| crystal | space group | case | method | result |
|---|---|---|---|---|
| BaSe3 | Cmcm | S substituting for Se (4-fold site), 16.7% S | hybrid DFT (HSE06) | lattice constant a 8.405 Å; lattice constant b 10.96 Å; cell length c 5.947 Å; average bond length at the dopant site (2 nearest neighbors) 2.225 Å; relative change in mean atomic volume -0.751 % |
| CaCuSb | P6_3/mmc, no. 194 | neutral calcium vacancy, supercell of 24 atoms | DFT (r2SCAN) | average outward breathing displacement of the defect's nearest neighbours -0.022 Å; maximum host-atom displacement 0.100 Å |